Calculated properties

r²SCAN gives GeBr2 [#166] a D_calc of 4.16 g/cm^3 and a cohesive energy (E_coh) of 2.73 eV per atom.
In experiments on HfO2 (phase not stated), the band gap is 5.5 eV (bulk). HSE06 predicts that HfO2 [#60] has a calculated VBM–CBM gap of 6.40 eV.